Simulation summary

Experimentally, SiO2 (quartz, P3121) has a band gap of 9.0 eV (approximate).
Task: estimate the PBE result for SiO2 in C2/c.
Answer: calculated band gap 5.54 eV